Calculated properties

formula & symmetry & case & theory & on-site force constant of O (softest direction) [eV/Å²] & on-site force constant of O (intermediate direction) [eV/Å²] & on-site force constant of O (stiffest direction) [eV/Å²] \\
\hline
AlSb & F-43m & interstitial O, charge -2 & r2SCAN & 4.7 & 17.4 & 17.4 \\
monoclinic ZrO2 & P21/c & threefold O site & r2SCAN & 4.5 & 13.3 & 23.7 \\
4H-silicon carbide & - & oxygen dopant on a carbon site (O$_\text{C}$), 4H, hexagonal C site, charge state +2 & PBEsol & 8.0 & 8.1 & 8.1 \\
gallium arsenide & - & oxygen dopant on an arsenic site (O$_\text{As}$), in the q = +1 charge state & r2SCAN & 3.8 & 9.7 & 9.7 \\